Simulation summary

DFT (PBEsol) run on monoclinic Al3AsInP3(010) slab in Cm, 4.0 Å thick film finished: E_surf = 0.71 J m⁻²
r²SCAN+rVV10 run on orthorhombic LuS3Y(110) slab in Cmcm, 3.6 Å thick film finished: E_surf = 1.10 J m⁻²
PET-OMat-S (machine-learned potential) run on monoclinic Si8TaW3(001) slab in C2/m, 11.9 Å thick film finished: E_surf = 2.17 J m⁻²
BEEF-vdW run on tetragonal Ag3Ti4(110) slab in I4/mmm, 10.2 Å thick film (remark: doubtful: it includes the strain energy of another functional's geometry) finished: E_surf = 1.72 J m⁻²
r²SCAN+SOC run on orthorhombic GaRhY(010) slab in Pnma, 6.4 Å thick film (remark: doubtful: it includes the strain energy of another functional's geometry) finished: E_surf = 1.43 J m⁻²
DFT (PBEsol) run on orthorhombic GeTi3(010) slab in Cmcm, 9.1 Å thick film finished: E_surf = 1.93 J m⁻²
MACE-MPA-0 (machine-learned potential) run on tetragonal Hf4Pd(110) slab in I4/mmm, 6.8 Å thick film finished: E_surf = 1.67 J m⁻²
DFT (PBEsol) run on tetragonal HfNiPd(110) slab in I4mm, 6.9 Å thick film finished: E_surf = 1.78 J m⁻²
DFT (PBEsol) run on tetragonal Hf4N4Sc(001) slab in I4/m, 4.5 Å thick film finished: E_surf = 1.74 J m⁻²
DFT (PBEsol) run on tetragonal InPd2SnSr(100) slab in P4/nmm, 7.0 Å thick film finished: E_surf = 0.92 J m⁻²
DFT (PBEsol) run on orthorhombic Pd3S(100) slab in Cmcm, 7.3 Å thick film finished: E_surf = 1.52 J m⁻²
r2SCAN meta-GGA run on cubic F6FeFr3(110) slab in Fm-3m, 10.1 Å thick film finished: E_surf = 0.27 J m⁻²
HSE06 hybrid DFT run on TiCoNiZn in I-4m2, (100) surface, 3.8 Å film (remark: doubtful: it includes the strain energy of another functional's geometry) finished: E_surf = 2.21 J m⁻²
HSE06 hybrid DFT run on rhombohedral RhRu5(10-10) slab in R32, 4.0 Å thick film (remark: doubtful: it includes the strain energy of another functional's geometry) finished: E_surf = 3.28 J m⁻²
r²SCAN+SOC run on tetragonal CuPt2Ti(110) slab in P4/mmm, 4.6 Å thick film finished: E_surf = 1.55 J m⁻²
rMS-RPBEl run on cubic Cr2MnV(110) slab in F-43m, 8.0 Å thick film (remark: doubtful: it includes the strain energy of another functional's geometry) finished: E_surf = 3.32 J m⁻²